{"formula": "cubic TaC", "xc": "LDA", "remark": "without LO-TO splitting", "ω_max(Γ) [cm⁻¹]": 568}
{"formula": "PbHgCu2S4", "sg": "I-42m", "case": "(001) plane strained biaxially by +1%", "xc": "PBEsol", "remark": "without LO-TO splitting", "ω_max(Γ) [cm⁻¹]": 292}
{"formula": "PtTe2", "sg": "P-3m1", "case": "shear strain of +1.5% between the [1-100] and [11-20] directions", "xc": "HSEsol", "remark": "without LO-TO splitting", "ω_max(Γ) [cm⁻¹]": 183}
{"formula": "Ga2In3P2Sb3", "sg": "R3m", "case": "-0.5% uniaxial deformation along [0001]", "xc": "PBEsol", "remark": "without LO-TO splitting", "ω_max(Γ) [cm⁻¹]": 313}